Simulation summary

PET-OMat-S (machine-learned potential) gives SnGe₂Si₃N₈ [Pm] (external pressure of 15 GPa) a volume of 11 Å³ per atom.
r2SCAN+D4 gives Al4Se3S [P3m1] a mean electron effective mass of 0.70 electron masses.
PBE+D3(BJ) gives MgSiN₂ [P3m1] a volume of 11 Å³ per atom.
HSE06+D3(BJ)-ATM predicts that Mg₂CdZnO₄ [C2/m] (ε_biax = -2% in the (100) plane) (remark: doubtful: it includes the strain energy of another functional's geometry) has an energy relative to the unstrained cell of 1.608 meV/atom.